Computed values

With r²SCAN, we obtain for Sn2Ge [I41/amd] a rigidity modulus of 31 GPa and a Young's modulus of elasticity of 77 GPa.
Calculations on orthorhombic O₂W [Pnma, #62] with Boltzmann equation in r²SCAN+U yield a relative contribution of phonon coherences to the lattice thermal conductivity at 300 K (BTE, r2SCAN+U) of 0.94 %, a ratio of maximum to minimum directional lattice thermal conductivity at 300 K from the Boltzmann transport equation with r2SCAN+U of 1.56, a smallest principal value of the lattice thermal conductivity tensor at 300 K from the Boltzmann transport equation with r²SCAN+U of 20.40 W/(m·K), a mean phonon Γ/ω at 300 K (r2SCAN+U BTE) of 0.49 % and a r2SCAN+U direction-averaged lattice thermal conductivity κ_L at 300 K of 27.3 W/(m·K).
With r²SCAN, we obtain for the N₂SnZn(202̄1) surface [P3m1, #156] a surface energy of 1.3 J m⁻².
Calculations on ScTc₂ [P6₃/mmc, #194] with r²SCAN yield a V/N of 17 Å^3/atom.
Experiment gives NiO4W (P2/c) a formation enthalpy of -270.9 kcal/mol (298 K). Calculations on NiO₄W [P1̄, #2] with r²SCAN+U yield a heat of formation of -1.9 eV per atom.
With r²SCAN, we obtain for CMgZr₃ [Pm3̄m, #221] a calculated bandgap energy of 0.0 eV.
Calculations on IrTe5 [P-3m1] with r²SCAN yield a plasma frequency anisotropy ω_p,mid/ω_p,max along the principal axes of 1, a fraction of incident solar radiation absorbed by a flat surface of 34 %, a Q_LSP (−ε′/ε″) at 1550 nm of 0.00, a reflectance at 1550 nm of 64 % and a polarization-dependent reflectance difference (1550 nm) of 8 points.
Calculations on S₄SiZn₂ [I4̄, #82] with HSE yield a calculated bandgap energy of 3.9 eV.